Calculated properties

formula; system; method; remark; thermodynamic threshold (T = 0 K) [eV]
gas-phase ion-pair formation e⁻ + NbF4(NEtMe) → NbF4⁻ + NEtMe⁺ (rearranged) + e⁻; -; B2GP-PLYP-D3(BJ)//ωB97X-D3(BJ); not checked against measurements; 6.82
gas-phase ion-pair formation e⁻ + PCl2(SMe) → PCl2⁻ + SMe⁺ (rearranged) + e⁻; -; B2GP-PLYP-D3(BJ)//ωB97X-D3(BJ); not checked against measurements; 8.99
gas-phase ion-pair formation e⁻ + Mn(OH)(hfac) → Mn(hfac)⁺ + OH⁻ + e⁻; hfac: hexafluoroacetylacetonato; B2GP-PLYP-D3(BJ)//ωB97X-D3(BJ); not checked against measurements; 9.65
gas-phase ion-pair formation e⁻ + Ti(OtBu)4 → Ti(OtBu)3⁺ + OtBu⁻ + e⁻; -; r²SCAN-D4//ωB97X-D3(BJ); not checked against measurements; 8.52
gas-phase dissociative ionization e⁻ + Pt(CO)2(NMe3) → Pt(CO)2⁺ + NMe3 + 2 e⁻; -; ωB97M-V//ωB97X-D3(BJ); "not checked against measurements; far from the other functionals"; 9.32
gas-phase dissociative ionization e⁻ + Se(NH2)(NEt2) → Se(NH2)⁺ + NEt2 + 2 e⁻; -; r²SCAN-D4//ωB97X-D3(BJ); not checked against measurements; 10.29
gas-phase dissociative electron attachment e⁻ + MgCp(OSiMe3) → MgCp⁻ + OSiMe3; -; B2GP-PLYP-D3(BJ)//ωB97X-D3(BJ); not checked against measurements; 4.15
the gas-phase dissociative electron attachment e⁻ + Co(CO)2(NO)(NCMe) → Co(CO)(NO)(NCMe)⁻ (rearranged) + CO; NCMe: acetonitrile; B2GP-PLYP-D3(BJ)//ωB97X-D3(BJ); "not checked against measurements; the double hybrid and the other functionals disagree"; 1.29
the gas-phase dissociative electron attachment e⁻ + Fe(C6H6)(C4H6) → Fe(C4H6)⁻ + C6H6; ligand: butadiene; r²SCAN-D4//ωB97X-D3(BJ); "not checked against measurements; the double hybrid and the other functionals disagree; a ground state's spin is unsure"; 1.82
gas-phase dissociative electron attachment e⁻ + Pd(OH)(Me-amd) → Pd(Me-amd) + OH⁻; Me-amd: N,N'-dimethylacetamidinato; r²SCAN-D4//ωB97X-D3(BJ); not checked against measurements; 1.57
gas-phase dissociative electron attachment e⁻ + SbCl2(NEtMe) → SbCl2 + NEtMe⁻; -; PBE0-D3(BJ)//ωB97X-D3(BJ); not checked against measurements; 1.79
gas-phase dissociative ionization e⁻ + Zr(vinyl)(NMe2)3 → Zr(NMe2)3 + C2H3⁺ + 2 e⁻; -; PBE0-D3(BJ)//ωB97X-D3(BJ); not checked against measurements; 12.15
gas-phase reaction e + AlH2(NiPr2) → AlH2 + NiPr2⁺ + 2e with rearrangement of the cation; -; CCSD(T)//ωB97X-D3(BJ); not checked against measurements; 8.72
the gas-phase dissociative ionization e⁻ + TeMePh → TeMe + Ph⁺ + 2 e⁻; -; B2GP-PLYP-D3(BJ)//ωB97X-D3(BJ); not checked against measurements; 10.89
gas-phase dissociative electron attachment e⁻ + Hf(OMe)4 → Hf(OMe)3⁻ + OCH3; -; CCSD(T)//ωB97X-D3(BJ); not checked against measurements; 4.68
gas-phase dissociative ionization e⁻ + Si(OMe)3(Me-amd) → Si(OMe)3⁺ + Me-amd + 2 e⁻; Me-amd: N,N'-dimethylacetamidinato; r²SCAN-D4//ωB97X-D3(BJ); not checked against measurements; 10.25